Crystal & Case & Functional & Remark & Gibbs energy of the reactant complex relative to the separated reactants (25 °C) [kJ/mol] & Gibbs energy of the first intermediate relative to the separated reactants (adduct, 25 °C) [kJ/mol] & Gibbs energy of the second transition state relative to the separated reactants (Ge-O forms and Ge-Si breaks, 25 °C) [kJ/mol] & Gibbs energy of the second intermediate relative to the separated reactants (with the bond broken and a new group on the center, 25 °C) [kJ/mol] & Gibbs energy of the third transition state relative to the separated reactants (H transfer, 25 °C) [kJ/mol] & Gibbs energy of the product complex relative to the separated reactants (25 °C) [kJ/mol] \\
\hline
F⁻ attack on a Ge(SiH$_{3}$)(OH)F-SiH$_{3}$ cluster representing SiGe with Ge–Si bond rupture in aqueous medium & 3 extra explicit H2O, [etchant] = 1 M, associative pathway & LC-ωPBE-D3(BJ)/SMD//B3LYP-D4 & this method missed its lab check & 28.2 & 22.0 & 148.3 & 144.4 & 140.2 & -11.5 \\